We ran DFT-HSE06 on a C atom occupying an O lattice site in monoclinic ZrO2 (on the O site with 3 Zr neighbours at a mean 2.09 Å, net spin 2 μB at charge +2 and 1 μB at charge +1, in a metastable form at charge +1) (remark: one charge is never the lowest (negative U); the spin is unsure; the host also self-traps holes; such barriers missed their lab check, and real ones can be far lower) and found that its classical capture barrier from the configuration-coordinate curves (hole capture at charge +1) is 0.95 eV and its Marcus capture barrier (hole capture at charge +1) is 0.94 eV.
We ran r²SCAN on HSE06 geometries on a Zr atom occupying a Si lattice site complexed with a Li interstitial defect in alpha-quartz SiO2 (charge 0, spin 1/2, about C2 symmetry, nucleus: Li with 4 O at 1.82 to 2.00 Å and 1 Si at 2.59 Å, part of the defect, 2.91 Å from the atom with the most spin) and found that its isotropic ⁷Li hyperfine coupling a is 10.5 MHz, its axial ⁷Li hyperfine coupling b (A∥ = a + 2b) is 0.76 MHz, its quadrupole coupling eQVzz/h of ⁷Li is -0.16 MHz and its net spin on the atom (in its Voronoi cell) is 0.007 electrons.
We ran r²SCAN+rVV10 on a single W adatom on a coherently strained Ru bilayer on a substrate of Pt(111) (remark: this method missed its lab check on metal adatoms; the program warned about an electronic state; the added element's arrangement is assumed) and found that its adsorption energy from the free atom (negative if bound) is -6.706 eV.
We ran binary-encounter-Bethe (BEB) theory on G0W0 levels//ωB97X-D3(BJ) on gaseous NFBr2 (name: dibromofluoroamine) (remark: not checked against measurements) and found that its electron energy at the peak of the ionization cross section is 74 eV.
When (111) cleavage through a layer of substitutional Ag on Cu sites in cubic Cu (No. 225) (2.01 Ag per nm² or 1 per 9 primitive cells of the plane, neutral cell, cut between atomic planes 2.06 Å apart) is calculated with DFT-r2SCAN (remark: not checked against measurements), the change in the rigid work of separation per Ag atom (from the pure crystal's) is -0.44 eV, the peak traction (in rigid separation) is 21.1 GPa and the relative change in the peak traction (from the pure crystal's) is -4.7 %.
When one Pt adatom at the A step of Mg(0001), the step with a square microfacet is calculated with r²SCAN+rVV10 (remark: the adatom is metastable, as it's lower once it enters or rearranges the surface), the distance to the nearest Mg atom (at the step's foot) is 2.50 Å and the magnitude of its Hirshfeld spin moment (at the step's foot) is 0.00 μB.
When an Ag atom occupying a Zn lattice site complexed with an Al atom occupying a Zn lattice site in zincite (ZnO) (in its lowest form at each charge) is calculated with DFT-HSE06 (remark: not checked against measurements), the transition level above valence band (+1/0) is 0.77 eV, the pressure coefficient of the transition level's height above the valence band (+1/0) is -1 meV/GPa and the pressure coefficient of the transition level's depth below the conduction band (+1/0) is 17 meV/GPa.
When the transition state of the gas-phase protolysis Al(C2H5)F2 + HF → AlF3 + C2H6 (singlet path) is calculated with ωB97X-D3(BJ), the magnitude of the imaginary frequency is 620 cm-1 and the total Hirshfeld charge on the first reactant's atoms is -0.05 e.